DFT results

| formula | case | functional | remark | result |
|---|---|---|---|---|
| InGaZnO₄ quenched into the amorphous state at 3 K ps⁻¹ | In atom (neighbours O at 2.16, 2.23, 2.26, 2.27 and 2.29 Å; H at 1.80 Å; nearest metal Ga at 3.17 Å; 1.8 Å from the defect) at an O vacancy holding one H (charge -1; as H on metal; the missing O was bonded to 3 In; nearest metals In at 1.6 Å, In at 2.1 Å, In at 2.2 Å, Ga at 2.9 Å and Ga at 3.5 Å) | LAK ΔSCF on r2SCAN geometries | not checked against measurements; a learned potential made the glass; metals trap two of the electrons, and in HSE06 such forms are almost never as stable as charge +1; without the cell's charged background, about 0.2 eV higher per unit of positive charge | In 3d XPS binding energy shift vs. the mean over In atoms in the defect-free film 0.03 eV |
| bixbyite In₂O₃ | C–N defect pair (C_O–N_O), charge +3, atom: In with 3 O at 2.16 to 2.34 Å and 1 N at 2.24 Å, 1.6 Å from the defect | PBEsol ΔSCF on r2SCAN geometries | such values missed their lab check, which had only other elements | indium 3d core-electron binding energy minus its value at the same site in the defect-free lattice 0.85 eV; In 3d core-level binding energy shift relative to the average over In sites in the perfect crystal 0.86 eV |
| amorphous indium gallium oxide with an atomic In:Ga ratio of 1:5 | In atom (with a share of the trapped electrons; neighbours O at 2.17, 2.18, 2.24, 2.34 and 2.48 Å; nearest metal In at 2.77 Å; 2.74 Å from the defect) at interstitial H (charge -1; as a hydroxyl; nearest metals Ga at 2.4 Å, Ga at 2.7 Å, In at 2.7 Å, Ga at 2.9 Å and Ga at 3.6 Å) | LAK ΔSCF on r2SCAN geometries | not checked against measurements; a learned potential made the glass; metals trap two of the electrons, and in HSE06 such forms are almost never as stable as charge +1; includes a lasting rearrangement of the glass; without the cell's charged background, about 0.2 eV higher per unit of positive charge | In 3d XPS binding energy shift vs. the mean over In atoms in the defect-free film -0.19 eV |
| In-Ga-Zn oxide (amorphous, 10:1:1 metal atomic ratio) | In atom (neighbours O at 2.15, 2.16, 2.18, 2.22 and 2.61 Å; H at 1.90 Å; nearest metal In at 3.06 Å; 1.9 Å from the defect) at an O vacancy holding one H (charge +1; as H on metal; the missing O was bonded to 3 In; nearest metals In at 2.1 Å, In at 2.3 Å, In at 2.4 Å, In at 2.9 Å and Zn at 3.2 Å) | LAK ΔSCF on r2SCAN geometries | not checked against measurements; a learned potential made the glass; without the cell's charged background, about 0.2 eV higher per unit of positive charge | In 3d XPS binding energy shift vs. the mean over In atoms in the defect-free film 0.66 eV |
| In-Ga-Zn oxide (amorphous, 2:3:1 metal atomic ratio) | random atom, defect-free | r2SCAN ΔSCF | not checked against measurements; a learned potential made the glass | highest In 3d core-level shift among 4 sites, relative to the mean In 3d binding energy of the defect-free film 0.14 eV; 1σ spread of the In 3d core-level binding-energy shift over 4 sites 0.36 eV; O 1s BE shift vs. the defect-free film's O mean (average of 16 sites) 0.05 eV; O 1s BE shift vs. the defect-free film's O mean (lowest of 16 sites) -0.72 eV; highest O 1s core-level shift among 16 sites, relative to the mean O 1s binding energy of the defect-free film 0.65 eV; 1σ spread of the O 1s core-level binding-energy shift over 16 sites 0.41 eV |
| In-Ga-Zn oxide (amorphous, 5:1:3 metal atomic ratio) | In atom (with a share of the trapped electrons; neighbours O at 2.10, 2.21, 2.27, 2.30 and 2.36 Å; nearest metal In at 2.75 Å; 2.64 Å from the defect) at interstitial H (charge -1; as a hydroxyl; nearest metals Zn at 2.6 Å, In at 2.6 Å, Zn at 3.0 Å, In at 3.0 Å and In at 3.2 Å) | HSE06 ΔSCF on r2SCAN geometries | not checked against measurements; a learned potential made the glass; it may ionize in a larger cell; metals trap two of the electrons, and in HSE06 such forms are almost never as stable as charge +1; includes a lasting rearrangement of the glass; without the cell's charged background, about 0.2 eV higher per unit of positive charge | In 3d XPS binding energy shift vs. the mean over In atoms in the defect-free film -0.60 eV |
| In-Ga-Zn oxide (amorphous, 2:2:1 metal atomic ratio) | In atom (neighbours O at 2.09, 2.12, 2.13, 2.15, 2.24 and 2.32 Å; nearest metal Ga at 2.96 Å), quenched sample no. 5, free of defects | LAK ΔSCF on r2SCAN geometries | not checked against measurements; a learned potential made the glass | In 3d XPS binding energy shift vs. the mean over In atoms in the defect-free film -0.46 eV |
| In-Ga-Zn oxide (amorphous, 2:1:3 metal atomic ratio) | In atom (with a share of the trapped electrons; neighbours O at 2.08, 2.20 and 2.32 Å; nearest metal Zn at 2.61 Å; 1.65 Å from the defect) at an O vacancy (charge 0; the missing O was bonded to 2 In and 2 Zn; nearest metals Zn at 1.6 Å, In at 1.7 Å, In at 2.4 Å, Zn at 2.4 Å and Zn at 3.7 Å) | r2SCAN ΔSCF | not checked against measurements; a learned potential made the glass | In 3d XPS binding energy shift vs. the mean over In atoms in the defect-free film -0.72 eV |
| In-Ga-Zn oxide (amorphous, 3:1:1 metal atomic ratio) | In atom (with a share of the trapped electrons; neighbours O at 2.16, 2.19, 2.29 and 2.33 Å; nearest metal In at 2.81 Å; 3.61 Å from the defect) at interstitial H (charge -1; as a hydroxyl; nearest metals In at 2.5 Å, Zn at 2.7 Å, In at 2.7 Å, In at 2.8 Å and In at 3.1 Å) | LAK ΔSCF on r2SCAN geometries | not checked against measurements; a learned potential made the glass; it may ionize in a larger cell; metals trap two of the electrons, and in HSE06 such forms are almost never as stable as charge +1; includes a lasting rearrangement of the glass; without the cell's charged background, about 0.2 eV higher per unit of positive charge | In 3d XPS binding energy shift vs. the mean over In atoms in the defect-free film -0.50 eV |
| amorphous indium gallium oxide with an atomic In:Ga ratio of 3:1 | In atom (neighbours O at 2.04, 2.09, 2.13, 2.19 and 2.37 Å; nearest metal In at 3.24 Å; 2.88 Å from the defect) at interstitial H (charge +1; as a hydroxyl; nearest metals In at 2.5 Å, In at 2.7 Å, In at 2.7 Å, In at 2.9 Å and In at 3.2 Å) | LAK ΔSCF on r2SCAN geometries | not checked against measurements; a learned potential made the glass; without the cell's charged background, about 0.2 eV higher per unit of positive charge | In 3d XPS binding energy shift vs. the mean over In atoms in the defect-free film 0.30 eV |
| amorphous indium zinc oxide with an atomic In:Zn ratio of 5:1 | In atom (neighbours O at 2.04, 2.10, 2.11 and 2.34 Å; H at 1.87 Å; nearest metal In at 3.36 Å; 1.87 Å from the defect) at interstitial H (charge -1; as H on metal; nearest metals In at 1.9 Å, In at 2.0 Å, In at 2.7 Å, In at 2.9 Å and In at 3.4 Å) | HSE06 ΔSCF on r2SCAN geometries | not checked against measurements; a learned potential made the glass; usually not the lowest form at this charge; includes a lasting rearrangement of the glass; without the cell's charged background, about 0.2 eV higher per unit of positive charge | In 3d XPS binding energy shift vs. the mean over In atoms in the defect-free film -0.33 eV |
| In-Ga-Zn oxide (amorphous, 4:2:3 metal atomic ratio) | In atom (with a share of the trapped electrons; neighbours O at 2.06, 2.21 and 2.24 Å; nearest metal In at 2.84 Å; 4.22 Å from the defect) at interstitial H (charge -1; as a hydroxyl; nearest metals Zn at 2.4 Å, In at 2.6 Å, In at 2.6 Å, In at 3.0 Å and In at 3.0 Å) | HSE06 ΔSCF on r2SCAN geometries | not checked against measurements; a learned potential made the glass; it may ionize in a larger cell; metals trap two of the electrons, and in HSE06 such forms are almost never as stable as charge +1; includes a lasting rearrangement of the glass; without the cell's charged background, about 0.2 eV higher per unit of positive charge | In 3d XPS binding energy shift vs. the mean over In atoms in the defect-free film -0.40 eV |
| In-Ga-Zn oxide (amorphous, 5:1:6 metal atomic ratio) | In atom (with a share of the trapped electrons; neighbours O at 2.15, 2.19, 2.30 and 2.46 Å; nearest metal Zn at 2.64 Å; 4.89 Å from the defect) at interstitial H (charge -1; as a hydroxyl; nearest metals Zn at 2.1 Å, In at 2.4 Å, Zn at 2.5 Å, Zn at 2.6 Å and Zn at 2.9 Å) | r2SCAN ΔSCF | not checked against measurements; a learned potential made the glass; the structure isn't a minimum in HSE06; it may ionize in a larger cell; metals trap two of the electrons, and in HSE06 such forms are almost never as stable as charge +1; includes a lasting rearrangement of the glass; without the cell's charged background, about 0.2 eV higher per unit of positive charge | In 3d XPS binding energy shift vs. the mean over In atoms in the defect-free film -0.62 eV |
| amorphous In-Zn oxide (In:Zn = 2:1) | In atom (with a share of the trapped electrons; neighbours O at 2.10, 2.17, 2.20, 2.22 and 2.28 Å; nearest metal In at 2.94 Å; 3.91 Å from the defect) at interstitial H (charge -1; as a hydroxyl; nearest metals In at 2.6 Å, Zn at 2.7 Å, In at 2.7 Å, In at 2.7 Å and Zn at 2.8 Å) | r2SCAN ΔSCF | not checked against measurements; a learned potential made the glass; it may ionize in a larger cell; metals trap two of the electrons, and in HSE06 such forms are almost never as stable as charge +1; without the cell's charged background, about 0.2 eV higher per unit of positive charge | In 3d XPS binding energy shift vs. the mean over In atoms in the defect-free film -0.53 eV |
| amorphous indium zinc oxide with an atomic In:Zn ratio of 1:5 | In atom (with a share of the trapped electrons; neighbours O at 2.09, 2.19 and 2.22 Å; nearest metal Zn at 2.75 Å; 2.31 Å from the defect) at interstitial H (charge -1; as a hydroxyl; nearest metals In at 2.3 Å, Zn at 2.4 Å, Zn at 2.5 Å, Zn at 2.5 Å and Zn at 2.6 Å) | HSE06 ΔSCF on r2SCAN geometries | not checked against measurements; a learned potential made the glass; metals trap two of the electrons, and in HSE06 such forms are almost never as stable as charge +1; without the cell's charged background, about 0.2 eV higher per unit of positive charge | In 3d XPS binding energy shift vs. the mean over In atoms in the defect-free film -0.28 eV |
| amorphous indium zinc oxide with an atomic In:Zn ratio of 1:1 | In atom (neighbours O at 2.11, 2.12, 2.15, 2.19, 2.24 and 2.36 Å; nearest metal In at 3.12 Å; 2.94 Å from the defect) at interstitial H (charge +1; as a hydroxyl; nearest metals Zn at 2.5 Å, Zn at 2.5 Å, In at 2.8 Å, In at 2.9 Å and In at 3.1 Å) | HSE06 ΔSCF on r2SCAN geometries | not checked against measurements; a learned potential made the glass; without the cell's charged background, about 0.2 eV higher per unit of positive charge | In 3d XPS binding energy shift vs. the mean over In atoms in the defect-free film 0.05 eV |
| amorphous indium gallium oxide with an atomic In:Ga ratio of 1:1 | In atom (neighbours O at 2.05, 2.14, 2.16, 2.19, 2.22 and 2.24 Å; nearest metal Ga at 2.91 Å; 3.42 Å from the defect) at an O vacancy (charge +2; the missing O was bonded to 1 In and 2 Ga; nearest metals Ga at 1.8 Å, In at 2.3 Å, Ga at 2.7 Å, Ga at 2.8 Å and In at 3.2 Å) | r2SCAN ΔSCF | not checked against measurements; a learned potential made the glass; includes a lasting rearrangement of the glass; without the cell's charged background, about 0.2 eV higher per unit of positive charge | In 3d XPS binding energy shift vs. the mean over In atoms in the defect-free film -0.64 eV |
| amorphous In-Ga-Zn oxide (In:Ga:Zn = 4:1:1) | In atom (with a share of the trapped electrons; neighbours O at 2.11, 2.15, 2.17 and 2.31 Å; nearest metal In at 2.97 Å; 2.84 Å from the defect) at interstitial H (charge -1; as a hydroxyl; nearest metals In at 2.4 Å, Zn at 2.6 Å, In at 2.8 Å, In at 2.8 Å and In at 3.1 Å) | LAK ΔSCF on r2SCAN geometries | not checked against measurements; a learned potential made the glass; metals trap two of the electrons, and in HSE06 such forms are almost never as stable as charge +1; includes a lasting rearrangement of the glass; without the cell's charged background, about 0.2 eV higher per unit of positive charge | In 3d XPS binding energy shift vs. the mean over In atoms in the defect-free film -0.44 eV |
| In-Ga-Zn oxide (amorphous, 1:3:2 metal atomic ratio) | In atom (neighbours O at 2.07, 2.09, 2.14, 2.24 and 2.29 Å; nearest metal Zn at 3.02 Å), quenched sample no. 5, free of defects | r2SCAN ΔSCF | not checked against measurements; a learned potential made the glass | In 3d XPS binding energy shift vs. the mean over In atoms in the defect-free film -0.25 eV |
| amorphous In-Ga oxide (In:Ga = 2:1) | In atom (neighbours O at 2.06, 2.07, 2.15, 2.21 and 2.38 Å; nearest metal In at 3.19 Å; 2.61 Å from the defect) at an O vacancy (charge +2; the missing O was bonded to 3 In and 1 Ga; nearest metals Ga at 2.1 Å, In at 2.2 Å, In at 2.6 Å, In at 2.6 Å and Ga at 3.3 Å) | LAK ΔSCF on r2SCAN geometries | not checked against measurements; a learned potential made the glass; without the cell's charged background, about 0.2 eV higher per unit of positive charge | In 3d XPS binding energy shift vs. the mean over In atoms in the defect-free film 0.76 eV |